Q: What does LDA on r2SCAN+rVV10 geometries give for a free-standing (001) film of 6 cation layers cut from polar orthorhombic (Pca21) ZrO2 (polar axis c, 1×2 cell, with 2 × (OH⁻ added on the positive face and H⁺ added on the negative face), doped with 2 Y for Zr and 1 O vacancy per 53 Å² cell, dopants in the outermost cation layer at the polarization's negative face) (remark: the same calculation in r2SCAN+rVV10 missed its lab check; includes a lasting rearrangement of the host; the doped film is only metastable with the dopants in the middle; includes a rearrangement of a face with the dopants in the middle)?
A: The E_seg(Y) relative to the slab's central layers (negative means segregation is preferred) is -0.273 eV per Y.